DFT results

r2SCAN+rVV10 gives Ca-doped m-Hf0.5Zr0.5O2 (space group P21/c), 3.12 cat.% Ca, with 1.56% compensating and 1.56% uncompensated vacancies on the O sites (stress-free, one quasi-random Zr16Hf15CaO62 cell) a mean Ca charge state from Bader partitioning, positive for electron loss of 1.57 e, a mean Hf charge state from Bader partitioning, positive for electron loss of 2.70 e, a mean Zr charge state from Bader partitioning, positive for electron loss of 2.62 e and a mean O charge state from Bader partitioning, positive for electron loss of -1.35 e.

r2SCAN+rVV10 predicts that tetragonal (P42/nmc) Hf0.5Zr0.5O2:Ca with Ca at a cation-site fraction of 3.12% and compensating V_O at an O-site fraction of 1.56% (clamped to the polar phase's (001) plane at 0% biaxial strain, in its own lowest orientation, one quasi-random Zr16Hf15CaO63 cell) has a mean Ca charge state from Bader partitioning, positive for electron loss of 1.58 e, a mean Hf charge state from Bader partitioning, positive for electron loss of 2.73 e, a mean Zr charge state from Bader partitioning, positive for electron loss of 2.69 e and a mean O charge state from Bader partitioning, positive for electron loss of -1.36 e.

r2SCAN+rVV10 predicts that Pca2₁ Hf0.25Zr0.75O2 with 3.12% Ca on cation sites, compensated by vacancies on 1.56% of O sites (stress-free, one quasi-random Zr24Hf7CaO63 cell) has a mean Ca charge state from Bader partitioning, positive for electron loss of 1.58 e, a mean Zr charge state from Bader partitioning, positive for electron loss of 2.69 e, a mean Hf charge state from Bader partitioning, positive for electron loss of 2.73 e and a mean O charge state from Bader partitioning, positive for electron loss of -1.35 e.

r2SCAN+rVV10 predicts that vacancy-compensated Ca-doped HfO2 in the antipolar Pbca structure, 3.12% Ca on cation sites, 1.56% V_O on O sites (clamped to the polar phase's (111) plane at -3% biaxial strain, in its own lowest orientation, one quasi-random Hf31CaO63 cell) has a mean Ca charge state from Bader partitioning, positive for electron loss of 1.57 e, a mean Hf charge state from Bader partitioning, positive for electron loss of 2.72 e and a mean O charge state from Bader partitioning, positive for electron loss of -1.36 e.

r2SCAN+rVV10 predicts that vacancy-compensated Ca-doped HfO2 in the antipolar Pbca structure, 3.12% Ca on cation sites, 1.56% V_O on O sites (stress-free, one quasi-random Hf31CaO63 cell) has a mean Ca charge state from Bader partitioning, positive for electron loss of 1.58 e, a mean Hf charge state from Bader partitioning, positive for electron loss of 2.73 e and a mean O charge state from Bader partitioning, positive for electron loss of -1.37 e.

r2SCAN+rVV10 gives polar orthorhombic (Pca21) ZrO2 with Ca on 3.12% of the cation sites and compensating vacancies on 1.56% of the O sites (clamped to the polar phase's (001) plane at +2% biaxial strain, in its own lowest orientation, one quasi-random Zr31CaO63 cell) a mean Ca charge state from Bader partitioning, positive for electron loss of 1.58 e, a mean Zr charge state from Bader partitioning, positive for electron loss of 2.69 e and a mean O charge state from Bader partitioning, positive for electron loss of -1.35 e.

r2SCAN+rVV10 predicts that Ca-substituted m-phase Hf0.5Zr0.5O2 (P21/c) with a Ca cation fraction of 6.25% and a compensating O-vacancy fraction of 3.12% (clamped to the polar phase's (111) plane at 0% biaxial strain, in its own lowest orientation, one quasi-random Hf15Zr15Ca2O62 cell) (remark: the monoclinic phase is strongly distorted) has a mean Ca charge state from Bader partitioning, positive for electron loss of 1.59 e, a mean Hf charge state from Bader partitioning, positive for electron loss of 2.72 e, a mean Zr charge state from Bader partitioning, positive for electron loss of 2.68 e and a mean O charge state from Bader partitioning, positive for electron loss of -1.36 e.

r2SCAN+rVV10 gives tetragonal (P42/nmc) HfO2:Ca with Ca at a cation-site fraction of 9.38% and compensating V_O at an O-site fraction of 4.69% (stress-free, one quasi-random Hf29Ca3O61 cell) (remark: the tetragonal cell is distorted, and is tetragonal only on average; nearer to cubic than to tetragonal) a mean Ca charge state from Bader partitioning, positive for electron loss of 1.60 e, a mean Hf charge state from Bader partitioning, positive for electron loss of 2.73 e and a mean O charge state from Bader partitioning, positive for electron loss of -1.37 e.

r2SCAN+rVV10 gives Hf0.5Zr0.5O2:(Ca,W) in the polar Pca2₁ phase, on 6.25% and 6.25% of cation sites respectively (stress-free, one quasi-random Hf14Zr14Ca2W2O64 cell) a mean Ca charge state from Bader partitioning, positive for electron loss of 1.58 e, a mean Hf charge state from Bader partitioning, positive for electron loss of 2.73 e, a mean Zr charge state from Bader partitioning, positive for electron loss of 2.69 e, a mean W charge state from Bader partitioning, positive for electron loss of 3.14 e and a mean O charge state from Bader partitioning, positive for electron loss of -1.33 e.

r2SCAN+rVV10 predicts that polar orthorhombic (Pca21) ZrO2 with Ca on 3.12% of the cation sites and compensating vacancies on 1.56% of the O sites (stress-free, one quasi-random Zr31CaO63 cell) has a mean Ca charge state from Bader partitioning, positive for electron loss of 1.58 e, a mean Zr charge state from Bader partitioning, positive for electron loss of 2.69 e and a mean O charge state from Bader partitioning, positive for electron loss of -1.35 e.

r2SCAN+rVV10 predicts that monoclinic (P21/c) HfO2 with Ca on 6.25% of the cation sites and Mo on 6.25% of the cation sites (stress-free, one quasi-random Hf28Ca2Mo2O64 cell) has a mean Ca charge state from Bader partitioning, positive for electron loss of 1.57 e, a mean Hf charge state from Bader partitioning, positive for electron loss of 2.72 e, a mean Mo charge state from Bader partitioning, positive for electron loss of 2.85 e and a mean O charge state from Bader partitioning, positive for electron loss of -1.33 e.